At the PET-OMat-S (machine-learned potential) level, NaLiNb₂O₆ in #146 (+3% isotropic strain within the (11-20) plane) shows an E(ε) − E(0) of 6.628 meV/atom and an average in-plane stress (tensile positive) of 2.257 GPa. According to MACE-MPA-0+D3(BJ) (machine-learned potential), LiMnO2 in P-1 (-3% biaxial strain in the (001) plane) has an E(ε) − E(0) of 19.97 meV/atom and an average in-plane stress (tensile positive) of -11.58 GPa. According to PBEsol, anti-ReO3 Cu₃N (-3.6% uniaxial deformation along [001], cell otherwise fixed) has an E(ε) − E(0) of 19.12 meV/atom and a longitudinal stress in uniaxial tension (+) or compression (−) of -12.15 GPa. At the PBE level, HfSiO4 in F-43m (+2% biaxial strain in the (001) plane) shows an E(ε) − E(0) of 4.141 meV/atom and an average in-plane stress (tensile positive) of 1.504 GPa. At the PET-OMat-S+D3(BJ) (machine-learned potential) level, Sc₃GaN₄ in #166 (uniaxially strained by +2.25% along [11-20]) shows an E(ε) − E(0) of 5.158 meV/atom and a longitudinal stress in uniaxial tension (+) or compression (−) of 6.707 GPa. According to PBEsol, alpha-BaSnP₂O₈ (uniaxially strained by +1.6% along [001]) has an E(ε) − E(0) of 1.194 meV/atom and a longitudinal stress in uniaxial tension (+) or compression (−) of 1.686 GPa. According to GFN1-xTB (tight binding), TiRu₃O₈ in #71 (+0.8% isotropic strain within the (001) plane) has an E(ε) − E(0) of 1.645 meV/atom and an average in-plane stress (tensile positive) of 2.940 GPa. According to PET-MAD-S 1.6+D3(BJ) (machine-learned potential), InGa₆As₇ in #160 (+1.6% (11-20) biaxial strain, out-of-plane dimension fixed) has an E(ε) − E(0) of 5.643 meV/atom and an average in-plane stress (tensile positive) of 2.348 GPa.